r2SCAN with HSE06 band edges run on crystalline Ta₃AlC₄/amorphous Al₂O₃ (remark: a learned potential made the glass; doubtful) finished: Φ_Bp = 4.614 eV